DFT results

| Compound | Case | Method | Result |
|---|---|---|---|
| Y- and F-doped o-HfO2 (Pca2₁), Y on 6.25% of cation sites and F on 3.12% of anion sites | zero stress, one Hf30Y2O62F2 special quasirandom structure (SQS) | r2SCAN+rVV10 | mass density ρ 10.160 g/cm³; effective polar phonon wavenumber 307 cm-1 |
| solid phase of Cr(C6H6)2 | molecular crystal, space group Pa-3, 4 formula units per primitive cell | rev-vdW-DF2 | ρ_calc 1.597 g/cm³; lattice constant 9.532 Å; Γ-point frequency of the lowest optical branch 46 cm-1 |
| solid Ga(C5H13N3)H3 (C5H13N3 has SMILES CN(C)C(=N)N(C)C) | molecular solid, space group: P21/c, formula units per primitive cell: 4 | rev-vdW-DF2 | ρ_calc 1.361 g/cm³; unique-axis lattice constant 9.748 angstrom |
| solid Zr(hmds)(C5H5)Cl2 | molecular crystal, SG P-1, 2 f.u./primitive cell, hypothetical packing modeled on the Ti analog | rev-vdW-DF2 | ρ_calc 1.520 g/cm³ |